DFT results

We ran rev-vdW-DF2//r2SCAN+rVV10 on the reaction SiH3* → SiH2* + H* (decomposition of an adsorbed fragment; the group's H moves to a surface Si atom that is bonded to its site, and its Si atom bonds to a surface Si atom that is bonded to its site) at neighbouring atoms of two dimers in one row (Si-SiH3 and Si-H) on Si(001)-(2×1) with no spectator adsorbates around the reaction site (2.36 nm² surface cell) (remark: r2SCAN+rVV10 missed its lab check on barriers; a state with two lone dangling bonds may have a lower, spin-polarized form) and found that its ΔE‡ is 0.45 eV and its Ea,rev is 0.57 eV. We ran RPBE//r2SCAN+rVV10 on the etch step (*O)Si(OH)3 + HF(g) → *OH + SiF(OH)3(g) (HF breaking the last Si-O back bond; once the site has reacted with 2 H2O) on amorphous SiO2 with 4.1 OH per nm² (at the Si that starts bonded to O at 1.61, O at 1.61, O at 1.63 and O at 1.65 Å, whose 1.63 Å bond breaks, 1.45 nm² cell) (remark: r2SCAN+rVV10 missed its lab check on barriers; one patch of a glass that a learned potential made; one site of one small amorphous model; the surface is metastable, as it has a lower form) and found that its barrier height ΔE‡ above the adsorbed pre-reaction complex is 2.13 eV, its ΔETS vs. isolated reactants is 1.70 eV and its reverse barrier from the adsorbed products is 2.24 eV. When the reaction PHC(CH3)3* → PH2* + CH2C(CH3)2(g) (β-hydride elimination; the group's β H atom goes to the P atom that bore the alkyl) at the two atoms of one dimer (Ge-PHC(CH3)3 and Ge-H) on germanium monolayer on silicon (001)-(2×1), hydrogen-passivated away from the reaction site (2.36 nm² surface cell) is calculated with RPBE//r2SCAN+rVV10 (remark: not checked against measurements; a lower path may exist), the ΔE‡ is 2.02 eV and the reverse barrier from the adsorbed products is 1.74 eV.